First-principles data

hybrid DFT (HSE06) predicts that monoclinic Cd<sub>3</sub>PI<sub>3</sub> (space group Pm) has an a of 7.430 Å, a lattice parameter b of 4.479 Å and a unit-cell parameter c of 7.851 Å.